DFT results

crystal & symmetry & theory & bulk modulus [GPa] \\
\hline
Rb2Se2O7 & P1 & DFT-r2SCAN & 16 \\
Fe2ScO2F5 & P21/c & r2SCAN+U & 91 \\